Calculated properties

## cubic CuGaIn4O8 (space group F-43m, cubic)
DFT (r2SCAN) results
remark: doubtful: the average over energy may be far from the value at the Fermi level itself, and can even change the other way
electronic DOS in a window of about ±0.4 eV centered on the Fermi energy: 0.342 states/eV per atom
electron spin polarization in an energy window around EF: -56.24 %

## rhombohedral La2MgSe6Si (space group R-3, rhombohedral)
hybrid DFT (HSE06) results
theoretical Eg: 1.25 eV

## cubic AlLi2Pd (space group F-43m, cubic)
AM05 results
single-crystal elastic constant C44: 54.13 GPa
isotropic Poisson ratio (VRH): 0.303
aggregate compressional wave velocity VP: 5.160 km s⁻¹
transverse wave speed cT in a polycrystalline solid: 2.744 km s⁻¹
Debye temperature from elastic wave velocities: 380.8 K

## orthorhombic LiPd5 (space group Cmmm, orthorhombic)
DFT (r2SCAN) results
electronic DOS in a window of about ±0.2 eV centered on the Fermi energy: 1.082 states/eV per atom

## TaRuFe2 (space group P4/mmm)
DFT (PBEsol) results
element-resolved orbital moment for the most magnetic element: 0.050 μB

## CuGePS (space group R3m)
DFT (LDA) results
theoretical Eg: 0.00 eV

## monoclinic Au3InMn (space group P2_1/m, monoclinic)
PBEsol+DMFT results
maximum PM-phase persistent d-shell moment: 3.875 μB
largest equal-time local magnetic moment of any d shell: 3.959 μB

## monoclinic Ag3Cl5 (space group C2/m, monoclinic), +2% uniaxial deformation along [010]
DFT (r2SCAN) results
electronic DOS in a window of about ±0.2 eV centered on the Fermi energy: 0.292 states/eV per atom
strain energy per atom: 0.445 meV/atom
σ_uniaxial (tensile > 0): 0.483 GPa

## tetragonal Al2Ga2N5Sc (space group I-4m2, tetragonal), -1% (001) biaxial strain
DFT (r2SCAN) results
theoretical Eg: 2.88 eV

## monoclinic Mg2PbTe4Zn (space group Pm, monoclinic)
PET-OMAD-S (machine-learned potential) results
formation energy: -0.50 eV atom⁻¹

## hexagonal CCr2N (space group P-6m2, hexagonal)
DFT (r2SCAN) results
lattice constant a: 2.702 Å
length of lattice vector c: 5.170 Å
theoretical density: 6.602 g/cm³
average nearest-neighbor distance ⟨dNN⟩: 2.024 Å

## tetragonal Ge2Pb3Sn (space group I-4m2, tetragonal)
DFT (r2SCAN) results
electronic DOS in a window of about ±0.2 eV centered on the Fermi energy: 0.223 states/eV per atom

## orthorhombic MnNi3Se2Te2 (space group Cmm2, orthorhombic)
DFT (PBEsol) results
mean atomic volume: 19.9 Å^3/atom

## cubic CrMn3 (space group Pm-3m, cubic)
DFT (PBEsol) results
remark: without LO-TO splitting
highest-frequency Γ mode without LO–TO splitting: 351 cm⁻¹

## triclinic C4H5NO4S (space group P-1, triclinic), +1.5% (001) biaxial strain
B3LYP results
theoretical Eg: 5.34 eV

## orthorhombic Cl3FK2V (space group Immm, orthorhombic), AFM, alternating (110) planes
DFT (r2SCAN) results
highest spin magnetic moment among all atomic sites: 2.646 μB